| Crystal | Symmetry | Theory | Calculated least direct gap [eV] | Calculated band gap with spin-orbit coupling [eV] |
|---|---|---|---|---|
| monoclinic ordered TlTe0.25Se0.75 | C2/c, monoclinic | HSE | 0.67 | 0.55 |